DFT results

formula  symmetry  system  functional  calculated band gap [eV]
La$_{2}$Ni$_{2}$SnSiAs$_{2}$  P4mm, No. 99  -  r²SCAN  0.00
KAlSe$_{2}$  I$\bar{4}$2d, No. 122  under 4 GPa  GW (G0W0 from r²SCAN)  4.53
B6Co2HfZr  C2/m, No. 12  on the lattice of HfTiCo2B6  HSE  0.00
C18H10Cl2O2Se2  P-1  at 2 GPa  HSE06+D3  1.74